DFT results

r2SCAN+rVV10 gives amorphous 61ZrO2–39SrO (mol%) (remark: a learned potential made the glass; this method failed its lab check; its conductivities tend to be low) a Allen-Feldman thermal conductivity at 300 K of 0.789 W/(m K) and a thermal diffusivity at 300 K of 0.355 mm²/s.
r2SCAN+rVV10 gives a-Ge49Te51 (remark: a learned potential made the glass; this method failed its lab check; its conductivities tend to be low) a Allen-Feldman thermal conductivity at 300 K of 0.177 W/(m K) and a thermal diffusivity at 300 K of 0.133 mm²/s.
r2SCAN+rVV10 predicts that amorphous 69.3SiO2–19.6Y2O3–11.1La2O3 (mol%) (remark: a learned potential made the glass; this method failed its lab check; its conductivities tend to be low) has a Allen-Feldman thermal conductivity at 300 K of 0.670 W/(m K) and a thermal diffusivity at 300 K of 0.327 mm²/s.
r2SCAN+rVV10 gives amorphous Sb33Ag11S39Te17 (remark: a learned potential made the glass; this method failed its lab check; its conductivities tend to be low) a Allen-Feldman thermal conductivity at 300 K of 0.173 W/(m K) and a thermal diffusivity at 300 K of 0.124 mm²/s.
r2SCAN+rVV10 gives amorphous Si79Mg13Al8 oxide (remark: a learned potential made the glass; this method failed its lab check; its conductivities tend to be low) a Allen-Feldman thermal conductivity at 300 K of 0.992 W/(m K) and a thermal diffusivity at 300 K of 0.536 mm²/s.
r2SCAN+rVV10 gives a-Ge21In15Te64 (remark: a learned potential made the glass; this method failed its lab check; its conductivities tend to be low) a Allen-Feldman thermal conductivity at 300 K of 0.138 W/(m K) and a thermal diffusivity at 300 K of 0.115 mm²/s.
r2SCAN+rVV10 gives amorphous Si84Ca9B7 oxide (remark: a learned potential made the glass; this method failed its lab check; its conductivities tend to be low) a Allen-Feldman thermal conductivity at 300 K of 0.899 W/(m K) and a thermal diffusivity at 300 K of 0.523 mm²/s.
r2SCAN+rVV10 predicts that amorphous Si95Al5 oxynitride with 95% N (remark: a learned potential made the glass; this method failed its lab check; its conductivities tend to be low) has a Allen-Feldman thermal conductivity at 300 K of 1.48 W/(m K) and a thermal diffusivity at 300 K of 0.707 mm²/s.
r2SCAN+rVV10 predicts that amorphous Sn62In26Zn12 oxide (remark: a learned potential made the glass; this method failed its lab check; its conductivities tend to be low) has a Allen-Feldman thermal conductivity at 300 K of 0.790 W/(m K) and a thermal diffusivity at 300 K of 0.320 mm²/s.
r2SCAN+rVV10 predicts that amorphous 78SiO2–15.2Al2O3–6.7P2O5 (mol%) (remark: a learned potential made the glass; this method failed its lab check; its conductivities tend to be low) has a Allen-Feldman thermal conductivity at 300 K of 0.908 W/(m K) and a thermal diffusivity at 300 K of 0.528 mm²/s.
r2SCAN+rVV10 gives a-Si0.69Mg0.31O1.127N0.376 (remark: a learned potential made the glass; this method failed its lab check; its conductivities tend to be low) a Allen-Feldman thermal conductivity at 300 K of 1.13 W/(m K) and a thermal diffusivity at 300 K of 0.531 mm²/s.
r2SCAN+rVV10 gives a-Hf0.77Si0.15Zr0.08O0.959N0.694 (remark: a learned potential made the glass; this method failed its lab check; its conductivities tend to be low) a Allen-Feldman thermal conductivity at 300 K of 0.751 W/(m K) and a thermal diffusivity at 300 K of 0.314 mm²/s.
r2SCAN+rVV10 gives a-P14Se47Te39 (remark: a learned potential made the glass; this method failed its lab check; its conductivities tend to be low) a Allen-Feldman thermal conductivity at 300 K of 0.132 W/(m K) and a thermal diffusivity at 300 K of 0.107 mm²/s.
r2SCAN+rVV10 predicts that amorphous 38.5Al2O3–51.9TiO2–9.6Ta2O5 (mol%) (remark: a learned potential made the glass; this method failed its lab check; its conductivities tend to be low) has a Allen-Feldman thermal conductivity at 300 K of 1.12 W/(m K) and a thermal diffusivity at 300 K of 0.450 mm²/s.
r2SCAN+rVV10 predicts that a-C67Si33 (2.208 g/cm3) (remark: a learned potential made the glass; this method failed its lab check; its conductivities tend to be low) has a Allen-Feldman thermal conductivity at 300 K of 0.977 W/(m K) and a thermal diffusivity at 300 K of 0.561 mm²/s.
r2SCAN+rVV10 gives a-B53C26H16Si5 (2.004 g/cm3) (remark: a learned potential made the glass; this method failed its lab check; its conductivities tend to be low) a Allen-Feldman thermal conductivity at 300 K of 1.11 W/(m K) and a thermal diffusivity at 300 K of 0.509 mm²/s.
r2SCAN+rVV10 predicts that amorphous 72.3ZnO–21.3WO3–6.4In2O3 (mol%) (remark: a learned potential made the glass; this method failed its lab check; its conductivities tend to be low) has a Allen-Feldman thermal conductivity at 300 K of 0.621 W/(m K) and a thermal diffusivity at 300 K of 0.250 mm²/s.
r2SCAN+rVV10 gives a-B47N41C7H5 (2.951 g/cm3) (remark: a learned potential made the glass; this method failed its lab check; its conductivities tend to be low) a Allen-Feldman thermal conductivity at 300 K of 2.06 W/(m K) and a thermal diffusivity at 300 K of 0.862 mm²/s.
r2SCAN+rVV10 predicts that a-Si0.92Mg0.08O1.469N0.301 (remark: a learned potential made the glass; this method failed its lab check; its conductivities tend to be low) has a Allen-Feldman thermal conductivity at 300 K of 0.971 W/(m K) and a thermal diffusivity at 300 K of 0.537 mm²/s.
r2SCAN+rVV10 gives a-HfO0.819N0.787 (remark: a learned potential made the glass; this method failed its lab check; its conductivities tend to be low) a Allen-Feldman thermal conductivity at 300 K of 0.835 W/(m K) and a thermal diffusivity at 300 K of 0.340 mm²/s.
r2SCAN+rVV10 predicts that a-Al42.86O42.86N14.29 (remark: a learned potential made the glass; this method failed its lab check; its conductivities tend to be low) has a Allen-Feldman thermal conductivity at 300 K of 1.58 W/(m K) and a thermal diffusivity at 300 K of 0.645 mm²/s.
r2SCAN+rVV10 predicts that a-Sn8Se92 (remark: a learned potential made the glass; this method failed its lab check; its conductivities tend to be low) has a Allen-Feldman thermal conductivity at 300 K of 0.132 W/(m K) and a thermal diffusivity at 300 K of 0.104 mm²/s.
r2SCAN+rVV10 predicts that a-In10S71Se19 (remark: a learned potential made the glass; this method failed its lab check; its conductivities tend to be low) has a Allen-Feldman thermal conductivity at 300 K of 0.149 W/(m K) and a thermal diffusivity at 300 K of 0.111 mm²/s.
r2SCAN+rVV10 predicts that amorphous Zr51Al37La12 oxide (remark: a learned potential made the glass; this method failed its lab check; its conductivities tend to be low) has a Allen-Feldman thermal conductivity at 300 K of 0.980 W/(m K) and a thermal diffusivity at 300 K of 0.408 mm²/s.